PET-OMAD-S (machine-learned potential) gives orthorhombic Ni$_5$Hf (Cmmm) ((100)-plane biaxial strain: -3%) a lowest optical-branch frequency at the BZ center (negative for an imaginary mode) of 119.3 1/cm. r²SCAN+SOC predicts that HfMo2Si2C5 (R3m) has a V/N of 12.4 Å3/atom. DFT (PBEsol) predicts that orthorhombic Co$_4$RhFe (Amm2) has a ρ of 9.769 g/cc, an average nearest-neighbor distance ⟨d$_{NN}$⟩ of 2.485 Å, an a of 4.072 Å, a lattice constant b of 7.573 Å, a cell length c of 4.349 Å and a mean Co-site bond distance (CN = 12) of 2.506 Å. SevenNet-0 (machine-learned potential) predicts that monoclinic YLaKRbO$_4$ (P2/m) has a V/N of 18.3 Å3/atom. DFT (PBEsol) gives tetragonal Pt$_2$NbCd (P4/mmm) (remark: without LO-TO splitting) an ω$_{max}$(Γ) of 230 1/cm. HSE06 hybrid DFT predicts that monoclinic Zn$_4$HgCdSe$_2$Te$_4$ (C2) has a V/N of 29.0 Å3/atom. PET-OMAD-S (machine-learned potential) gives monoclinic Ga$_2$Te$_3$ (Cc) a B$_0$ of 27 GPa. DFT (PBEsol) gives tetragonal Ca$_2$GeSiN$_4$ (I$\bar{4}$) a B$_0$ of 131 GPa. HSE06 hybrid DFT predicts that rhombohedral Hf$_3$N$_2$ (R3m) (remark: doubtful: it includes the strain energy of another functional's geometry) has a formation enthalpy of -1.41 eV/atom. TASK gives chalcopyrite MgSiP$_2$ (I$\bar{4}$2d) a computed E$_{gap}$ of 2.16 eV. Measurements on it find a band gap of 2.03 eV (chalcopyrite, 298 K, pseudodirect, E perpendicular to c, photoconductivity). rVV10 gives triclinic Po$_3$Se$_2$S$_4$ (P1) a v$_t$ (polycrystal) of 1.679 km/s and a Debye temperature derived from elastic moduli of 183.2 K. r2SCAN meta-GGA gives rhombohedral Zn$_4$Cd$_3$Se$_7$ (R3m) (ε$_{biax}$ = +2% in the (0001) plane, all other strains zero) (remark: without LO-TO splitting) an ω$_{max}$(Γ) of 230 1/cm. DFT (PBEsol) predicts that monoclinic CaClBr (P2$_1$/m) has a V/N of 27.5 Å3/atom. DFT-LDA predicts that monoclinic Sn$_3$O$_4$ (P2$_1$/c) (under uniaxial strain of +2% in the [001] direction) has a V/N of 15.7 Å3/atom. PET-MAD-S 1.6 (machine-learned potential) predicts that trigonal HgCd$_7$Te$_8$ (P3m1) has a B$_0$ of 38 GPa. r2SCAN meta-GGA gives tetragonal RhLaSi$_3$ (I4mm) a formation enthalpy of -0.87 eV/atom. r²SCAN+SOC predicts that monoclinic Zr$_5$Hf$_3$S$_4$ (Cm) (remark: doubtful: it includes the strain energy of another functional's geometry) has an enthalpy of mixing ΔH$_{mix}$ from the P$\bar{3}$m1 end members Zr$_2$S and Hf$_2$S of 3.144 meV per atom. r2SCAN meta-GGA predicts that monoclinic AlGaNSb (Cc) has a mean Sb-site bond distance (CN = 4) of 2.635 Å. r²SCAN+rVV10 predicts that tetragonal NiSrSi (P4/nmm) has a V/N of 23.1 Å3/atom. DFT-LDA gives trigonal Hg$_4$SiGe$_3$Te$_4$ (P3m1) (ε$_{biax}$ = -2.25% in the (0001) plane, all other strains zero) a DOS near E$_F$ (about ±0.4 eV) of 0.281 states/eV per atom and an average of the two in-plane principal stresses (tension taken as positive) of -2.487 GPa. CHGNet 0.3.0 (machine-learned potential) gives La2NiP2 (I4/mmm) (+3% biaxial strain in the (100) plane, other dimensions held) a lowest optical-branch frequency at the BZ center (negative for an imaginary mode) of -27.27 1/cm. DFT (PBEsol) predicts that tetragonal V$_2$ZrHfSi$_2$ (I4mm) has a lowest optical-branch frequency at the BZ center (negative for an imaginary mode) of 132.2 1/cm. HSE12s predicts that hexagonal MoAs$_2$ (P6$_3$/mmc) (same cell size and shape as CrAs$_2$) has a computed E$_{gap}$ of 0.00 eV. When unstrained MoAs2 (C2/m) is measured, the band gap is 0 eV (a metal, no gap). r2SCAN meta-GGA predicts that tetragonal Ni$_3$Ti$_5$ (P4/mmm) (same cell size and shape as Ti$_5$Ir$_3$) has a DOS near E$_F$ (about ±0.2 eV) of 1.017 states/eV per atom. DFT (PBEsol) predicts that monoclinic TiRb$_2$F$_4$Cl$_2$ (C2/m) has a lowest optical-branch frequency at the BZ center (negative for an imaginary mode) of 35.74 1/cm, an ε$_∞$ (isotropic average) of 2.615 and a long-wavelength index of refraction (isotropic average) of 1.617. DFT (PBEsol) gives tetragonal Sc$_2$MgSiO$_6$ (I4/m) a lowest optical-branch frequency at the BZ center (negative for an imaginary mode) of -279.1 1/cm, an ε$_∞$ (isotropic average) of 5.031, a long-wavelength index of refraction (isotropic average) of 2.243 and a double refraction (n$_e$ − n$_o$) of 0.216. MACE-MPA-0 (machine-learned potential) gives monoclinic Ni$_5$Ge (C2/m) (remark: without LO-TO splitting) an ω$_{max}$(Γ) of 261 1/cm. PET-MAD-S 1.6 (machine-learned potential) predicts that cubic HgMg$_3$S$_4$ (P$\bar{4}$3m) has a lowest optical-branch frequency at the BZ center (negative for an imaginary mode) of 58.64 1/cm, an isotropic average of the lattice thermal conductivity tensor at 300 K of 6.031 W/(m K) and an average κ$_L$ at 300 K (isotopically pure) of 6.175 W/(m K). HSE06 hybrid DFT predicts that tetragonal PtBaSi$_3$ (I4mm) has a V/N of 19.4 Å3/atom. r2SCAN meta-GGA predicts that NaInGeO4 (I-4) has a V/N of 16.1 Å3/atom. r²SCAN+rVV10 gives monoclinic Hf$_4$SSe$_5$Te$_2$ (Pm) a V/N of 26.3 Å3/atom. M11-L predicts that triclinic Hf$_3$STe$_3$Se$_2$ (P1) has a computed E$_{gap}$ of 0.54 eV.